compound & case & functional & remark & result \\
\hline
(Al, W) co-doped monoclinic HfO2 (P21/c) with 6.25% Al and 3.12% W on the cation sites & stress-free, Hf29Al2WO64 SQS supercell, one configuration & DFT (r2SCAN) & not checked against measurements & computed band gap (counting any defect levels) 2.82 eV \\
polar orthorhombic ZrO2 (space group Pca2_1) with 6.25% of the cations replaced by Ba and 12.5% by Ta & stress-free, Zr26Ta4Ba2O64 SQS supercell, one configuration & HSE06 on r²SCAN+rVV10 geometries & not checked against measurements & computed band gap (counting any defect levels) 4.60 eV \\
PtS2 monolayer on a polar single-layer CuBiP2S6 substrate & √3×√3 on 1×1, 30° twist, polar layer lattice-matched by strain, its polarization P directed away from PtS2, contact at its Cu-free surface & r²SCAN+rVV10 & not checked against measurements & computed band gap 1.73 eV \\
Al-doped layered hexagonal Zn0.67Mg0.33O with charge-compensating cation vacancies (Al on 12.5%, vacancies on 6.25% of cation sites), layers held flat & stress-free, Zn23Mg16Al6O48 SQS supercell, one configuration & HSE06 on r²SCAN+rVV10 geometries & this method missed its lab check & computed band gap (counting any defect levels) 3.36 eV \\
GaN (wurtzite), Sr content 12.5% and Hf content 12.5% of cation sites & σ = 0, Ga36Sr6Hf6N48 SQS (one configuration), lowest path found for P reversal of 48 f.u., no constraint on the path & HSE06 on r²SCAN+rVV10 geometries & - & computed band gap (at the transition state) 2.21 eV \\
rutile TiO2 with 4 interstitial H and 1 Ti vacancy in 16 formula units & minimum-energy configuration among those examined, symmetry P1, at zero applied stress & DD-PBE0 on r²SCAN+rVV10 geometries & not checked against measurements; the rutile cell can't hold a distortion that may lower it & computed band gap 3.21 eV \\
monolayer H-MoTe2 on a polar monolayer of CuBiP2S6 & √3×√3 on 1×1 cells, rotated by 30°, the polar layer strained to fit, the polar layer's dipole towards H-MoTe2, which lies on its side with the Cu & HSE06 on r²SCAN+rVV10 geometries & not checked against measurements & computed band gap 1.54 eV \\
polar orthorhombic (Pca21) HfO2 with Sc on 6.25% of the cation sites and compensating vacancies on 1.56% of the O sites & (001) film at +2% biaxial strain, one quasi-random Hf30Sc2O63 cell, uniform polarization reversal through the tetragonal structure & HSE06 on r²SCAN+rVV10 geometries & the tetragonal structure is no minimum here, so the path may pass by others & computed band gap (at the transition state) 5.56 eV \\
(Ca, W)-codoped t-HfO2 (P42/nmc) with dopants on 6.25% and 6.25% of cation sites, respectively & stress-free, Hf28Ca2W2O64 SQS supercell, one configuration & r²SCAN+rVV10 & not checked against measurements; the tetragonal cell is distorted, and is tetragonal only on average & computed band gap (counting any defect levels) 3.20 eV \\
rock-salt MgO with 4 Al for Mg and 2 Mg vacancies in 16 formula units & lowest arrangement found, stress-free, space group C2/m & DD-PBE0 on r²SCAN+rVV10 geometries & not checked against measurements & computed band gap 8.35 eV \\
rock salt Al0.67Sc0.33N with As on 2.08% of the anion sites & stress-free, one quasi-random Al32Sc16N47As cell & HSE06 on r²SCAN+rVV10 geometries & this method missed its lab check & computed band gap (counting any defect levels) 2.29 eV \\
N-substituted o-HfO2 (Pca2₁, polar) with N on 3.12% of anion sites and compensating vacancies on 1.56% of O sites & (111) film, 0% biaxial strain, Hf32O61N2 supercell, uniform polarization reversal via the tetragonal phase & HSE06 on r²SCAN+rVV10 geometries & - & computed band gap (at the transition state) 5.10 eV \\
zinc blende BeO with Mg on 25% of the cation sites & stress-free, one quasi-random Be36Mg12O48 cell & HSE06 on r²SCAN+rVV10 geometries & this method missed its lab check & computed band gap (counting any defect levels) 7.44 eV \\
Pca2₁ HfO2 with 6.25% Na on cation sites, compensated by vacancies on 4.69% of O sites & stress-free, Hf30Na2O61 SQS supercell, one configuration & hybrid DFT (HSE06) & not checked against measurements; the polar phase is strongly distorted & computed band gap (counting any defect levels) 5.60 eV \\
layered hexagonal (held flat) GaN with Ca on 8.33% of the cation sites and Si on 8.33% of the cation sites & clamped to the wurtzite phase's (0001) plane at -2% biaxial strain, one quasi-random Ga40Ca4Si4N48 cell & DFT-PBEsol & the same calculation in HSE06 missed its lab check & computed band gap (counting any defect levels) 1.15 eV \\
polar orthorhombic (Pca21) Hf0.5Zr0.5O2 with Al on 6.25% of the cation sites and W on 3.12% of the cation sites & stress-free, one quasi-random Zr15Hf14Al2WO64 cell, uniform polarization reversal with oxygen crossing the cation planes, through Pbcm & HSE06 on r²SCAN+rVV10 geometries & - & computed band gap (at the transition state) 4.02 eV \\
bilayer of GaSe-type GaInTe2 (Te-In-Ga-Te from the bottom) on GaSe-type GaInTe2 (Te-Ga-In-Te from the bottom) in AbbA BaaB stacking & atomic planes listed from the bottom, A/B/C for anions and a/b/c for cations & HSE06 on r²SCAN+rVV10 geometries & not checked against measurements & computed band gap 1.59 eV \\
zinc blende ZnO with La on 4.17% of the cation sites and compensating vacancies on 2.08% of the cation sites & stress-free, one quasi-random Zn45La2O48 cell & HSE06 on r²SCAN+rVV10 geometries & this method missed its lab check & computed band gap (counting any defect levels) 2.63 eV \\
ZnO (wurtzite), Li content 8.33% and Al content 8.33% of cation sites & stress-free, one Zn40Li4Al4O48 SQS, homogeneous ferroelectric reversal along the path through the layered-hexagonal nonpolar reference & HSE06 on r²SCAN+rVV10 geometries & - & computed band gap (at the transition state) 2.75 eV \\
bilayer of H-MoSeTe (Se-Mo-Te from the bottom) on H-MoSeTe (Te-Mo-Se from the bottom) in AbA CbC stacking & atomic planes listed from the bottom, A/B/C for anions and a/b/c for cations & rev-vdW-DF2 & not checked against measurements & computed band gap 0.61 eV \\
wurtzite ZnO containing 25 at.% calcium relative to total cations & (0001) layer, +3% biaxial strain, one quasi-random Zn36Ca12O48 structure, lowest polarization-inversion path found with no constraint on the path, 48 formula units & HSE06 on r²SCAN+rVV10 geometries & - & computed band gap (at the transition state) 3.15 eV \\
tetragonal (P42/nmc) HfO2 with Lu on 6.25% of the cation sites and compensating vacancies on 1.56% of the O sites & clamped to the polar phase's (001) plane at -2% biaxial strain, in its own lowest orientation, one quasi-random Hf30Lu2O63 cell & HSE06 on r²SCAN+rVV10 geometries & not checked against measurements & computed band gap (counting any defect levels) 5.94 eV \\
Pca2₁ Hf0.5Zr0.5O2 with 3.12% Sr on cation sites, compensated by vacancies on 1.56% of O sites & epitaxially strained to the (001) plane of the polar phase at -3% biaxial strain, in its own lowest-energy orientation, single Zr16Hf15SrO63 SQS & DFT (LDA) & not checked against measurements & computed band gap (counting any defect levels) 3.65 eV \\
an α-In2Se3-type monolayer of Ga2SSe2 (S-Ga-Se-Ga-Se from the bottom) & relaxed from a polar start, fourfold metal below and sixfold above & DFT (r2SCAN) & not checked against measurements & computed band gap 1.10 eV \\
AlN (wurtzite), B content 16.7% and Gd content 16.7% of cation sites & stress-free, Al32B8Gd8N48 SQS supercell, one configuration & HSE06 on r²SCAN+rVV10 geometries & this method missed its lab check; 4f levels left out & computed band gap (counting any defect levels) 3.38 eV \\
AlN:Sr,Sn (8.33 and 8.33 cat%, respectively), layered hexagonal structure with the layers fixed flat & stress-free, Al40Sr4Sn4N48 SQS supercell, one configuration & r²SCAN+rVV10 & the same calculation in HSE06 missed its lab check & computed band gap (counting any defect levels) 2.15 eV \\
HfSSe stacked AbC AcB on a ZrS2 layer, its Se side down and S side up (Se-Hf-S) & stacking listed bottom to top, anions in uppercase, layers strained to a common in-plane lattice constant & optB86b-vdW & not checked against measurements & computed band gap 0.49 eV \\
zinc blende AlN co-doped with 25% Sr and 25% Sn on the cation sites & stress-free, Al24Sr12Sn12N48 SQS supercell, one configuration & DFT (r2SCAN) & the same calculation in HSE06 missed its lab check & computed band gap (counting any defect levels) 0.42 eV \\
GaN:Sr,Sn (4.17 and 4.17 cat%, respectively), layered hexagonal structure with the layers fixed flat & stress-free, Ga44Sr2Sn2N48 SQS supercell, one configuration & HSE06 on r²SCAN+rVV10 geometries & this method missed its lab check & computed band gap (counting any defect levels) 2.37 eV \\
rocksalt-structured GaN with 6.25% of its cation sites taken by Mg and 2.08% by Mo & stress-free, Ga44Mg3MoN48 SQS supercell, one configuration & HSE06 on r²SCAN+rVV10 geometries & this method missed its lab check & computed band gap (counting any defect levels) 2.08 eV \\
anatase TiO2:La,W (2 La and 1 W at Ti sites, 16-formula-unit cell) & minimum-energy configuration among those examined, symmetry P1, at zero applied stress & HSE06 on r²SCAN+rVV10 geometries & not checked against measurements & computed band gap 3.55 eV \\
wurtzite Al0.75Sc0.25N with O on 6.25% of the anion sites and compensating vacancies on 2.08% of the cation sites & (0001) film at +2% biaxial strain, one quasi-random Al35Sc12N45O3 cell, lowest unconstrained path found for polarization reversal in 48 formula units & HSE06 on r²SCAN+rVV10 geometries & - & computed band gap (at the transition state) 4.19 eV \\